First-principles data

the (11-20) La1 P2 Pt2 Sr1 surface in P-3m1 (6.2 Å film) was studied in r²SCAN, where its density of states within about 0.2 eV of the Fermi energy equals 0.783 states/eV per atom.
Within HSE06, Ge1 V5 in Cmmm is found to have a density of states within about 0.2 eV of the Fermi energy of 0.533 states/eV per atom.
the (110) Bi1 In3 Sn1 surface in C2/m (8.3 Å film) was studied in HSE12s+SOC, where its density of states within about 0.2 eV of the Fermi energy equals 0.361 states/eV per atom.
Within PBEsol, the (100) Au1 Pt2 surface in I4/mmm (8.4 Å film) is found to have a density of states within about 0.2 eV of the Fermi energy of 1.302 states/eV per atom.
Within r²SCAN+D3(BJ)+SOC, the (110) surface of RhAuCuZn in F-43m (4.3 Å film) is found to have a density of states within about 0.2 eV of the Fermi energy of 0.510 states/eV per atom.
Fe4 Ni1 Pt4 in I4/mmm was studied in r²SCAN, where its density of states within about 0.2 eV of the Fermi energy equals 0.750 states/eV per atom, its near-EF spin polarization equals -62.08 %, its C11 equals 205.3 GPa, its C12 equals 259.1 GPa, its C13 equals 182.0 GPa and its C33 equals 238.6 GPa.
A two-dimensional structure of Sb1 Se2 in P-3m1 (3 layers) was studied in vdW-DF2, where its density of states within about 0.2 eV of the Fermi energy equals 0.815 states/eV per atom.
Mg2Zn3Ga4 in Fmmm was studied in HISS, where its density of states within about 0.2 eV of the Fermi energy equals 0.297 states/eV per atom.
Within r²SCAN+SOC, the (010) Mo3 Si4 Zr2 surface in P21/c (6.7 Å film) is found to have a density of states within about 0.2 eV of the Fermi energy of 0.520 states/eV per atom.
the (11-20) Ag5 Cu2 surface in R-3m (5.6 Å film) was studied in r²SCAN, where its density of states within about 0.2 eV of the Fermi energy equals 0.328 states/eV per atom.
Au3 Pd4 Ta2 in C2/m was studied in LDA, where its density of states within about 0.2 eV of the Fermi energy equals 0.337 states/eV per atom.
Within HSE06, the (11-20) surface of RhNiSi4 in R-3m (5.8 Å film) is found to have a density of states within about 0.2 eV of the Fermi energy of 0.352 states/eV per atom.
Within r²SCAN, the (100) surface of UCuBi2 in P4/nmm (6.8 Å film) (remark: not the ground state) is found to have a density of states within about 0.2 eV of the Fermi energy of 0.538 states/eV per atom, a near-EF spin polarization of 35.33 % and a highest spin moment of any atom of 2.664 Bohr magnetons.
the (001) Co1 Cr1 P2 surface in P21/m (11.6 Å film) was studied in r²SCAN, where its density of states within about 0.2 eV of the Fermi energy equals 0.779 states/eV per atom.
The (001) surface of Nb2Sn in I4/mmm (13.6 Å film) was studied in HSE06, where its density of states within about 0.2 eV of the Fermi energy equals 0.698 states/eV per atom.
A (100) film of Zr3Ta2C5 (about 14 Å thick ({211} on the underlying cubic axes), with Cr for the outermost Ta) was studied in HSE06, where its density of states within about 0.2 eV of the Fermi energy equals 0.202 states/eV per atom, its near-EF spin polarization equals 22.60 % and its highest spin moment of any atom equals 2.328 Bohr magnetons.